Q: What does DFT-PBEsol give for SnCoCuPd (Pmm2)?
A: The magnetization M is 0.2 μB/atom.

Task: estimate the DFT-PBEsol result for PbCo (Pm$\bar{3}$m) (keeping the CoSn lattice).
Answer: magnetization M 0.3 μB/atom

Q: What does PBE+U give for Mo4Cr2InO17 (P-3m1)?
A: The magnetization M is 0.1 μB/atom.

Q: What does DFT-PBE give for AlTi$_3$O$_6$ (R3) (keeping the Ti$_3$GaO$_6$ lattice)?
A: The magnetization M is 0.2 μB/atom.

Q: What does DFT-PBEsol give for CrCuS$_2$ (R3m) (-1% (0001) biaxial strain)?
A: The magnetization M is 0.8 μB/atom.

Q: What does DFT-r2SCAN give for Fe$_4$As (P$\bar{4}$3m)?
A: The magnetization M is 2.2 μB/atom.

Task: estimate the RPBE result for CoPt (Pm-3m).
Answer: magnetization M 1.2 μB/atom
As measured, CoPt (L1_0, P4/mmm) has a saturation moment per atom of 0.95 μB (sample only partially ordered, neutron diffraction).

Task: estimate the DFT-PBEsol result for CuCoFe$_2$ (Pmmm) (keeping the Fe$_2$CoPd lattice).
Answer: magnetization M 1.7 μB/atom